Relaxed structures from a DFT study of one impact of a neutral 25 eV Ar atom on chlorinated monoclinic HfO2(-111), with 2.3 terminal Cl and 6.9 bridging Cl per nm²; incident along the normal, aimed at a point 0.1 Å from the middle of the widest gap between the top atoms, on a line that passes 0.14 Å from O 0.6 Å below the top and 1.89 Å from Hf 0.1 Å below the top

They can include metastable forms, forms that only their symmetry keeps from distorting, and reference structures, such as a clean host or a free molecule. Many lattices were held, and may come from another functional. Learned potentials proposed many of the starting structures, and made any amorphous part.

A slab after an impact (48 Cl, 72 Hf and 120 O atoms), relaxed in r2SCAN with the first 84 atoms held:
240
Lattice="6.9255 11.0328 0 -16.8154 11.0328 0 0 0 25.3" pbc="T T F"
Cl -1.092 5.788 2.001
Cl -6.699 9.465 2
Cl 5.171 9.465 2
Cl -12.304 13.142 2
Cl -0.433 13.142 2
Cl -6.037 16.821 2.001
Cl -0.351 2.509 2.469
Cl -5.957 6.187 2.468
Cl -11.561 9.863 2.469
Cl 0.31 9.863 2.469
Cl -5.296 13.542 2.469
Cl -10.902 17.22 2.468
Cl -3.926 3.608 2.684
Cl -9.531 7.286 2.684
Cl 2.34 7.286 2.684
Cl -15.136 10.963 2.684
Cl -3.265 10.963 2.684
Cl -8.871 14.641 2.684
Cl 2.283 4.305 2.99
Cl -3.322 7.982 2.99
Cl -8.927 11.66 2.99
Cl 2.943 11.66 2.99
Cl -2.662 15.338 2.99
Cl -8.267 19.015 2.99
Hf -2.276 2.335 4.177
Hf -7.881 6.012 4.177
O -0.821 7.824 4.192
Hf -13.487 9.69 4.177
Hf -1.616 9.69 4.177
O -6.426 11.501 4.192
O 5.445 11.501 4.192
Hf -7.221 13.368 4.177
O -12.03 15.179 4.191
O -0.16 15.179 4.191
Hf -12.826 17.045 4.177
O -5.766 18.857 4.192
Hf -1.853 6.087 4.281
Hf -7.458 9.765 4.281
Hf 4.412 9.765 4.281
Hf -13.063 13.442 4.281
Hf -1.193 13.442 4.281
Hf -6.798 17.12 4.281
O -1.466 4.158 4.473
O -7.071 7.835 4.473
O 4.799 7.835 4.473
O -12.676 11.513 4.472
O -0.806 11.513 4.472
O -6.411 15.19 4.473
Hf 0.519 3.752 4.666
Hf -5.086 7.429 4.666
Hf -10.691 11.107 4.667
Hf 1.179 11.107 4.667
Hf -4.426 14.784 4.666
Hf -10.031 18.462 4.666
O -3.825 5.729 4.76
O -9.43 9.406 4.759
O 2.44 9.406 4.759
O -15.035 13.083 4.759
O -3.165 13.083 4.759
O -8.77 16.761 4.76
Hf -5.153 4.098 4.874
Hf -10.759 7.775 4.874
Hf 1.112 7.775 4.874
Hf -16.364 11.453 4.874
Hf -4.493 11.453 4.874
Hf -10.098 15.131 4.874
O 0.29 5.77 5.121
O -5.314 9.447 5.121
O -10.92 13.125 5.122
O 0.951 13.125 5.122
O -4.655 16.803 5.121
O -10.259 20.48 5.121
O -0.585 2.196 5.509
O -6.19 5.873 5.509
O -11.795 9.551 5.509
O 0.076 9.551 5.509
O -5.53 13.229 5.509
O -11.135 16.906 5.509
O -3.488 2.891 5.671
O -9.093 6.569 5.671
O 2.777 6.569 5.671
O -14.698 10.246 5.671
O -2.827 10.246 5.671
O -8.433 13.924 5.671
O -1.855 6.596 6.396
O -7.434 10.253 6.374
O 4.425 10.26 6.414
O -13.07 13.948 6.375
O -1.183 13.941 6.394
O -6.797 17.622 6.451
O -10.19 11.218 6.745
O 1.003 3.88 6.753
O -4.591 7.538 6.766
O 1.694 11.223 6.763
O -3.921 14.92 6.765
O -9.506 18.595 6.775
O -5.378 3.958 7.001
O -10.973 7.626 7.009
O 0.899 7.643 6.991
O -16.593 11.313 6.996
O -4.711 11.317 6.994
O -10.323 15.013 6.99
Hf -0.165 5.708 7.292
Hf -5.763 9.382 7.293
Hf -11.388 13.063 7.279
Hf 0.51 13.057 7.297
Hf -5.13 16.745 7.324
Hf -10.707 20.422 7.308
O -1.427 4.087 7.456
O -7.024 7.753 7.504
O 4.859 7.76 7.451
O -12.623 11.433 7.475
O -0.752 11.445 7.459
O -6.349 15.126 7.494
Hf -0.28 2.32 7.626
Hf -11.483 9.662 7.627
Hf 0.397 9.668 7.633
Hf -5.209 13.348 7.635
Hf -10.825 17.031 7.634
Hf -3.346 3.463 7.687
Hf -5.875 5.991 7.656
Hf -8.946 7.142 7.693
Hf 2.928 7.143 7.682
Hf -14.557 10.823 7.689
Hf -2.677 10.815 7.677
Hf -8.3 14.513 7.681
O -2.2 1.682 7.837
O -13.423 9.037 7.823
O -1.529 9.041 7.834
O -7.124 12.736 7.807
O -12.749 16.395 7.837
O -7.828 5.365 7.855
Hf -8.353 11.126 7.939
Hf -2.769 7.399 7.998
Hf 3.498 11.079 8.016
Hf -2.114 14.738 7.974
Hf -14.004 14.771 7.975
Hf -7.728 18.461 8.04
O -3.848 5.491 8.303
O -9.408 9.184 8.254
O 2.424 9.159 8.321
O -15.083 12.849 8.291
O -3.183 12.84 8.31
O -8.789 16.55 8.311
O -9.574 12.949 8.449
O 1.625 5.588 8.527
O -3.956 9.227 8.527
O 2.291 12.918 8.557
O -3.361 16.595 8.595
O -8.898 20.297 8.576
O -12.374 13.87 8.849
O -1.082 6.516 8.905
O -6.682 10.223 8.868
O 5.173 10.196 8.921
O -0.438 13.9 8.893
O -5.979 17.566 9.034
O -0.145 2.92 9.656
O -5.773 6.502 9.695
O -11.403 9.976 9.656
O 0.558 10.255 9.658
O -5.114 13.849 9.681
O -10.741 17.577 9.672
O -3.039 3.579 9.785
O 3.275 7.22 9.785
O -8.852 7.264 9.843
O -2.352 10.912 9.761
O -14.19 10.983 9.788
O -8.023 14.59 9.755
O -8.823 11.043 10.047
O -14.458 14.706 10.149
O -3.209 7.321 10.177
O 3.04 11.008 10.202
O -2.588 14.657 10.16
O -8.218 18.399 10.229
Hf -9.586 9.225 10.339
Hf -4.064 5.341 10.438
Hf 2.227 9.005 10.443
Hf -15.318 12.729 10.425
Hf -3.414 12.662 10.439
Hf -9.097 16.353 10.417
O -4.713 11.039 10.491
O -10.396 14.834 10.453
O -5.409 3.709 10.559
Hf 2.147 5.679 10.595
O 0.887 7.403 10.571
Hf -3.448 9.34 10.585
O -16.596 11.09 10.574
Hf -9.291 13.042 10.578
Hf 2.791 13.037 10.623
Hf -2.835 16.601 10.577
Hf -8.374 20.463 10.661
O -2.149 1.601 10.839
O -1.463 8.952 10.846
O -7.21 12.583 10.84
O -7.828 5.308 10.909
O -11.167 12.435 10.852
Hf -1.09 7.015 11.037
O -13.341 8.964 10.969
Hf -6.659 10.719 11.021
Hf -12.334 14.254 10.984
Hf -0.451 14.376 11.018
O -12.736 16.26 11.021
O -7.686 8.973 11.067
Hf 5.156 10.694 11.052
O -1.468 12.638 11.085
Hf -6.426 14.363 11.146
Hf -1.359 3.425 11.187
O -2.145 5.285 11.193
O 4.127 8.943 11.193
Hf -0.67 10.776 11.159
Hf -12.531 10.946 11.196
Hf -6.327 18.015 11.159
Hf -11.911 18.093 11.236
Hf -6.964 7.111 11.281
O -7.254 16.242 11.274
O -13.589 12.702 11.42
Cl -10.855 7.588 11.765
Cl -4.654 15.959 12.196
Cl 0.404 5.108 12.288
Cl -5.158 8.772 12.283
Cl 1.005 12.53 12.325
Cl -10.167 19.884 12.311
Cl -5.189 5.798 12.632
Cl 1.023 9.549 12.631
Cl -4.715 13.059 12.617
Cl -10.156 16.926 12.645
Cl 0.279 2.143 12.655
Cl -10.583 10.333 12.677
Cl -2.592 10.611 12.829
Cl -8.483 14.058 12.803
Cl -3.265 3.198 12.864
Cl 2.987 6.905 12.919
Cl -14.421 10.526 12.927
Cl -1.718 7.347 13.348
Cl -7.255 10.92 13.348
Cl 4.426 11.011 13.338
Cl -1.321 14.659 13.268
Cl -8.165 7.036 13.355
Cl -12.03 14.301 13.368
Cl -6.855 18.253 13.469

A slab after an impact (48 Cl, 72 Hf and 120 O atoms), relaxed in r2SCAN with the first 84 atoms held:
240
Lattice="6.9255 11.0328 0 -16.8154 11.0328 0 0 0 25.3" pbc="T T F"
Cl -1.092 5.788 2.001
Cl -6.699 9.465 2
Cl 5.171 9.465 2
Cl -12.304 13.142 2
Cl -0.433 13.142 2
Cl -6.037 16.821 2.001
Cl -0.351 2.509 2.469
Cl -5.957 6.187 2.468
Cl -11.561 9.863 2.469
Cl 0.31 9.863 2.469
Cl -5.296 13.542 2.469
Cl -10.902 17.22 2.468
Cl -3.926 3.608 2.684
Cl -9.531 7.286 2.684
Cl 2.34 7.286 2.684
Cl -15.136 10.963 2.684
Cl -3.265 10.963 2.684
Cl -8.871 14.641 2.684
Cl 2.283 4.305 2.99
Cl -3.322 7.982 2.99
Cl -8.927 11.66 2.99
Cl 2.943 11.66 2.99
Cl -2.662 15.338 2.99
Cl -8.267 19.015 2.99
Hf -2.276 2.335 4.177
Hf -7.881 6.012 4.177
O -0.821 7.824 4.192
Hf -13.487 9.69 4.177
Hf -1.616 9.69 4.177
O -6.426 11.501 4.192
O 5.445 11.501 4.192
Hf -7.221 13.368 4.177
O -12.03 15.179 4.191
O -0.16 15.179 4.191
Hf -12.826 17.045 4.177
O -5.766 18.857 4.192
Hf -1.853 6.087 4.281
Hf -7.458 9.765 4.281
Hf 4.412 9.765 4.281
Hf -13.063 13.442 4.281
Hf -1.193 13.442 4.281
Hf -6.798 17.12 4.281
O -1.466 4.158 4.473
O -7.071 7.835 4.473
O 4.799 7.835 4.473
O -12.676 11.513 4.472
O -0.806 11.513 4.472
O -6.411 15.19 4.473
Hf 0.519 3.752 4.666
Hf -5.086 7.429 4.666
Hf -10.691 11.107 4.667
Hf 1.179 11.107 4.667
Hf -4.426 14.784 4.666
Hf -10.031 18.462 4.666
O -3.825 5.729 4.76
O -9.43 9.406 4.759
O 2.44 9.406 4.759
O -15.035 13.083 4.759
O -3.165 13.083 4.759
O -8.77 16.761 4.76
Hf -5.153 4.098 4.874
Hf -10.759 7.775 4.874
Hf 1.112 7.775 4.874
Hf -16.364 11.453 4.874
Hf -4.493 11.453 4.874
Hf -10.098 15.131 4.874
O 0.29 5.77 5.121
O -5.314 9.447 5.121
O -10.92 13.125 5.122
O 0.951 13.125 5.122
O -4.655 16.803 5.121
O -10.259 20.48 5.121
O -0.585 2.196 5.509
O -6.19 5.873 5.509
O -11.795 9.551 5.509
O 0.076 9.551 5.509
O -5.53 13.229 5.509
O -11.135 16.906 5.509
O -3.488 2.891 5.671
O -9.093 6.569 5.671
O 2.777 6.569 5.671
O -14.698 10.246 5.671
O -2.827 10.246 5.671
O -8.433 13.924 5.671
O -1.857 6.606 6.402
O -7.424 10.247 6.361
O 4.423 10.259 6.409
O -13.072 13.945 6.38
O -1.173 13.953 6.372
O -6.79 17.612 6.448
O -10.197 11.217 6.714
O -3.943 14.904 6.743
O 1.006 3.879 6.752
O -4.589 7.555 6.764
O 1.698 11.228 6.759
O -9.501 18.576 6.773
O -5.366 3.971 6.998
O -10.974 7.635 7.011
O 0.899 7.644 6.994
O -16.597 11.307 6.991
O -4.697 11.325 6.99
O -10.331 15.003 6.996
Hf -0.161 5.711 7.293
Hf -5.756 9.395 7.269
Hf -11.387 13.054 7.289
Hf 0.518 13.062 7.275
Hf -5.114 16.725 7.326
Hf -10.708 20.41 7.299
O -1.421 4.091 7.448
O 4.859 7.751 7.448
O -12.61 11.411 7.479
O -0.75 11.457 7.451
Hf -0.274 2.315 7.615
Hf -5.873 6.015 7.641
O -7.018 7.783 7.603
Hf -11.446 9.651 7.647
Hf 0.4 9.676 7.628
O -6.351 15.129 7.567
Hf -10.821 17.011 7.631
Hf -3.335 3.468 7.676
Hf 2.932 7.133 7.682
Hf -8.998 7.194 7.728
Hf -14.541 10.809 7.67
Hf -2.679 10.832 7.672
Hf -5.227 13.365 7.677
Hf -8.313 14.475 7.739
O -2.199 1.683 7.833
O -13.405 9.025 7.823
O -1.53 9.058 7.835
O -7.137 12.744 7.808
O -12.75 16.381 7.831
O -7.806 5.415 7.865
Hf -8.408 11.134 7.896
Hf -2.122 14.781 7.931
Hf -2.758 7.422 8.004
Hf 3.505 11.078 8.009
Hf -13.999 14.754 7.983
Hf -7.716 18.442 8.029
O -9.34 9.244 8.235
O -3.822 5.499 8.302
O 2.423 9.163 8.315
O -15.09 12.842 8.28
O -3.168 12.867 8.273
O -8.783 16.511 8.33
O -9.608 12.918 8.448
O 1.621 5.581 8.533
O -3.307 16.532 8.512
O -3.961 9.247 8.571
O 2.293 12.932 8.559
O -8.9 20.28 8.551
O -6.585 10.395 8.806
O -1.085 6.53 8.907
O 5.172 10.191 8.912
O -12.418 13.787 8.879
O -0.416 13.922 8.857
O -5.979 17.568 9.027
O -0.152 2.915 9.648
O 0.571 10.282 9.648
O -5.621 6.574 9.694
O -11.305 10.036 9.669
O -10.743 17.55 9.655
O -2.997 3.582 9.773
O 3.269 7.219 9.774
O -9.678 7.411 9.836
O -2.337 10.934 9.766
O -14.221 10.971 9.761
O -5.109 13.829 9.76
O -8.035 14.485 9.854
O -8.731 11.066 10.008
O -2.515 14.708 10.095
O -3.173 7.358 10.216
O 3.052 11.021 10.201
O -14.477 14.686 10.162
O -8.276 18.347 10.22
Hf -3.971 5.347 10.414
Hf 2.234 9.008 10.431
Hf -15.328 12.714 10.408
Hf -3.379 12.716 10.396
O -10.435 14.768 10.439
Hf -9.111 16.281 10.419
O -7.504 8.737 10.526
O -5.366 3.781 10.554
O -7.707 5.457 10.645
Hf 2.154 5.662 10.598
O 0.898 7.41 10.57
Hf -9.565 9.292 10.567
Hf -3.415 9.384 10.624
O -16.618 11.076 10.556
O -4.688 11.089 10.589
Hf 2.816 13.05 10.61
Hf -2.758 16.63 10.611
Hf -8.435 20.429 10.621
Hf -9.292 12.996 10.716
O -2.141 1.605 10.85
O -13.405 8.928 10.795
O -1.434 8.987 10.847
Hf -6.672 10.688 10.807
Hf -0.413 14.434 10.898
O -12.723 16.242 10.93
Hf -1.063 7.045 11.042
O -11.171 12.323 11.046
Hf -12.355 14.222 11.029
Hf 5.145 10.687 11.053
Hf -12.6 10.889 11.128
O -1.415 12.691 11.072
Hf -6.396 18.01 11.103
Hf -1.323 3.421 11.194
O -2.087 5.292 11.192
O 4.124 8.936 11.178
Hf -0.639 10.821 11.154
O -7.154 12.568 11.247
Hf -11.91 18.072 11.206
Hf -6.729 7.101 11.264
O -7.266 16.208 11.276
O -13.611 12.658 11.394
Hf -6.366 14.356 11.421
Cl -4.562 16.564 12.191
Cl 0.421 5.116 12.311
Cl 1.018 12.594 12.307
Cl -10.192 19.842 12.299
Cl -5.289 8.997 12.39
Cl -11.175 9.317 12.554
Cl 1.055 9.59 12.623
Cl -4.203 13.388 12.577
Cl -10.189 16.863 12.637
Cl 0.291 2.135 12.652
Cl -5.069 5.933 12.699
Cl -8.789 7.104 12.733
Cl -8.28 10.344 12.765
Cl -3.261 3.233 12.854
Cl 2.999 6.88 12.889
Cl -14.468 10.481 12.864
Cl -2.528 10.607 12.855
Cl -9.272 13.679 12.979
Cl -1.249 14.964 13.121
Cl -1.731 7.366 13.346
Cl 4.439 11.014 13.343
Cl -12.567 14.497 13.405
Cl -6.985 18.342 13.386
Cl -6.529 14.739 13.802
